La₂AuAl₇ (#115) / MACE-MPA-0 (machine-learned potential) / heat of formation -0.48 eV per atom
MgLuNS (P4/mmm) / PET-OMat-S+D3(BJ) (machine-learned potential) / heat of formation -1.57 eV per atom
ordered Ga₀.₈Al₀.₂As (#82) / HSE / heat of formation -0.50 eV per atom
BAl₃P₂As₂ (#25) / GGA-PBEsol / heat of formation -0.26 eV per atom
Mg₃HfZr₅N₃ (#8) / r²SCAN / heat of formation -0.97 eV per atom
TaV₂Mo₃ (#65) / HSE (remark: doubtful: it includes the strain energy of another functional's geometry) / heat of formation -0.13 eV per atom
PdRhIn2 (Fm-3m) / HSE (remark: doubtful: it includes the strain energy of another functional's geometry) / heat of formation -0.65 eV per atom
SnPb3S3Se (R3m) / LDA / heat of formation -0.55 eV per atom
LaZrPO₆ (#149) / GGA-PBEsol / heat of formation -2.92 eV per atom
LuTaO₄ (#88) / r2SCAN+D3(BJ) (remark: doubtful: it includes the strain energy of another functional's geometry) / heat of formation -3.54 eV per atom
ordered LuScS₂Br₁.₅Cl₀.₅ (#42) / SCAN+rVV10 (remark: doubtful: the cell isn't fully relaxed) / heat of formation -2.30 eV per atom
Sn3Te5Se (R3) / rev-vdW-DF2 (remark: doubtful: it includes the strain energy of another functional's geometry) / heat of formation -0.15 eV per atom
CdMgSn (#129) / rVV10 / heat of formation -0.06 eV per atom
Sr2GaSi3 (Pmm2) / PET-OMAD-S (machine-learned potential) / heat of formation -0.46 eV per atom
VWCN (Pm) / MACE-MPA-0 (machine-learned potential) / heat of formation -0.39 eV per atom
ScZrCu6 (P4/mmm) / PET-OMat-S (machine-learned potential) / heat of formation 0.03 eV per atom